crystal; space group; method; result
langasite-type Ba3Ga2Ge4O14; -; HSE06; "computed direct gap E_g^dir 4.37 eV; computed electronic band gap E_g with SOC included 4.27 eV"
SrPdRhO6; P312; HSE06; computed direct gap E_g^dir 1.26 eV
vanadyl arsenate; Pna2_1; HSE06; "computed direct gap E_g^dir 3.35 eV; computed electronic band gap E_g with SOC included 3.31 eV"
Al2 Cu2 Se3 Te1; C2; HSE06; "computed direct gap E_g^dir 2.09 eV; computed electronic band gap E_g with SOC included 2.00 eV; computed SOC-corrected minimum direct gap 2.00 eV"
Lu2 O5 Se2 Ti2; I4/mmm; HSE06; "computed direct gap E_g^dir 1.22 eV; computed electronic band gap E_g with SOC included 1.02 eV; computed SOC-corrected minimum direct gap 1.02 eV"
BaCo2(PO4)2·H2O; C2; HSE06; computed direct gap E_g^dir 5.00 eV
MgCd3Te4; P-43m; HSE06; "computed direct gap E_g^dir 2.00 eV; computed electronic band gap E_g with SOC included 1.70 eV; computed SOC-corrected minimum direct gap 1.70 eV"
aurous cyanide; P6mm; HSE06; "computed direct gap E_g^dir 2.02 eV; computed electronic band gap E_g with SOC included 1.41 eV; computed SOC-corrected minimum direct gap 1.75 eV"
SrIrIO6; P312; HSE06; "computed direct gap E_g^dir 2.58 eV; computed electronic band gap E_g with SOC included 1.92 eV; computed SOC-corrected minimum direct gap 2.16 eV"
potassium tetrafluoropalladate(II); C2/m; GW (G₀W₀@r2SCAN); "computed direct gap E_g^dir 6.40 eV; spectral weight of the quasiparticle peak at the VBM 0.79; renormalisation factor Z at the conduction-band minimum 0.79; computed electronic band gap E_g with SOC included 6.21 eV; computed SOC-corrected minimum direct gap 6.28 eV"
Rb2UNp2Te6; C2/m; HSE06; computed direct gap E_g^dir 1.49 eV
Ga10 Ge1 O20 Pb3; C2/m; HSE06; "computed direct gap E_g^dir 4.45 eV; computed electronic band gap E_g with SOC included 4.13 eV; computed SOC-corrected minimum direct gap 4.23 eV"
Gd1 H8 N4 Rb1; C2/c; HSE06; computed direct gap E_g^dir 4.09 eV
Co1 Ge1 Ir1 O6; P-31c; HSE06; computed direct gap E_g^dir 1.29 eV
Li8ThO6; R-3; r²SCAN; "computed direct gap E_g^dir 5.42 eV; computed electronic band gap E_g with SOC included 4.97 eV"
H1 K1 O3 Te1; P-1; HSE06; "computed direct gap E_g^dir 4.85 eV; computed electronic band gap E_g with SOC included 4.59 eV; computed SOC-corrected minimum direct gap 4.84 eV"
B12 Br1 Cs3 H12; R-3m; HSE06; "computed direct gap E_g^dir 6.05 eV; computed electronic band gap E_g with SOC included 5.92 eV; computed SOC-corrected minimum direct gap 5.92 eV"
F5 K1 O1 Rb2 Ti1; I4mm; r²SCAN; computed direct gap E_g^dir 4.67 eV
sodium beryllium phosphate; I-4; HSE06; "computed direct gap E_g^dir 7.84 eV; computed electronic band gap E_g with SOC included 7.79 eV"
Cr3 Ga1 S5; P1; HSE06; computed direct gap E_g^dir 1.85 eV
O12 P3 Ta1 V1; R3c; HSE06; "computed direct gap E_g^dir 2.66 eV; computed electronic band gap E_g with SOC included 2.64 eV"
Cs2 O6 Se2 Sr1; R-3m; r²SCAN; computed direct gap E_g^dir 4.91 eV
(VO)2(SeO3)2·5H2O; C2/c; HSE06; computed direct gap E_g^dir 3.82 eV
C5H10N2O6; P2_1; r2SCAN+rVV10; computed direct gap E_g^dir 5.37 eV